crystal & symmetry & theory & result \\
\hline
tetragonal NiRhSi (nickel rhodium silicide) & #129 & r²SCAN & plasma energy ħω_p 3.79 eV; rms band velocity at the Fermi level 3.19 ×10⁵ m/s; ρ·λ 11.5 ×10⁻¹⁶ Ω m²; plasma frequency along the direction where it is lowest 3.71 eV; maximum plasma energy ħω_p 3.83 eV; best-axis ρλ 11.5 ×10⁻¹⁶ Ω m² \\
Ca3Rh4Sb4 & Immm & r²SCAN & Ca 3d partial density of states at the Fermi level per eV per Ca atom 0.34; Rh 4d partial density of states at the Fermi level per eV per Rh atom 0.88; Sb 5s partial density of states at the Fermi level per eV per Sb atom 0.027; Sb 5p partial density of states at the Fermi level per eV per Sb atom 0.54 \\
hexagonal Ti-Pt-In-Al compound Ti2Pt2InAl & #187 & r²SCAN & nearest-neighbour Pt–Al distance 2.60 Å; nearest-neighbour Pt–In distance 2.60 Å; shortest Ti–Ti bond length 2.68 Å \\
monoclinic Li3Fe2As3O12 & #14 & r2SCAN+U & DOS effective mass m_d* of the conduction band 12 m_e; effective density of states in the conduction band at 300 K 1.1e+21 per cm³; energy separation to the next conduction band of the same spin 0.00 eV; energy separation to the opposite-spin conduction band minimum 0.10 eV; valence-band hole effective mass 8.5 m_e; hole DOS effective mass 8.4 m_e \\